gaseous Zr(OMe)4(OMe2) (name: (dimethyl ether)tetramethoxozirconium) was studied in r2SCAN-D4//ωB97X-D3(BJ) (remark: not checked against measurements), where its ionization energy without geometry relaxation equals 8.21 eV, its adiabatic ionisation potential (AIP) equals 7.83 eV, its adiabatic electron affinity (anion is a weakly bound complex of fragments) equals 1.27 eV and its VDE (anion optimizes to a loose complex of fragments) equals 2.82 eV.
Within r2SCAN-D4//ωB97X-D3(BJ), gaseous Al(NCO)3 (name: tris(isocyanato)aluminium) (remark: not checked against measurements; this method's vertical and adiabatic electronic energies are in an impossible order, so at least one is poor) is found to have an ionization energy without geometry relaxation of 10.11 eV and an adiabatic ionisation potential (AIP) of 10.30 eV.
Within PBE0-D3(BJ)//ωB97X-D3(BJ), gaseous PMe2(NiPr2) (name: (diisopropylamino)dimethylphosphine) (remark: not checked against measurements) is found to have an ionization energy without geometry relaxation of 7.56 eV and an adiabatic ionisation potential (AIP) of 6.83 eV.
gaseous TaCl4(NiPr2) (name: tetrachloro(diisopropylamido)tantalum) was studied in PBE0-D3(BJ)//ωB97X-D3(BJ) (remark: not checked against measurements), where its ionization energy without geometry relaxation equals 8.92 eV, its vertical electron affinity (VEA) equals 1.59 eV, its adiabatic electron affinity EA_ad equals 1.84 eV and its VDE of the anion equals 2.08 eV.
gaseous Y(NH2)(OEt)2 (name: amidodiethoxoyttrium) was studied in r2SCAN-D4//ωB97X-D3(BJ) (remark: not checked against measurements), where its ionization energy without geometry relaxation equals 8.02 eV, its adiabatic ionisation potential (AIP) equals 7.70 eV, its vertical electron affinity (VEA) equals 0.29 eV, its adiabatic electron affinity EA_ad equals 0.50 eV and its VDE of the anion equals 0.63 eV.
gaseous Sb(tBu)Cl2 (name: (tert-butyl)dichloroantimony) was studied in ωB97M-V//ωB97X-D3(BJ) (remark: not checked against measurements), where its ionization energy without geometry relaxation equals 9.02 eV, its adiabatic ionisation potential (AIP) equals 8.44 eV, its adiabatic electron affinity EA_ad equals 1.45 eV and its VDE of the anion equals 3.04 eV.
Within CCSD(T)//ωB97X-D3(BJ), gaseous SiPhF3 (name: trifluoro(phenyl)silane) (remark: not checked against measurements) is found to have an ionization energy without geometry relaxation of 9.91 eV and an adiabatic ionisation potential (AIP) of 9.56 eV.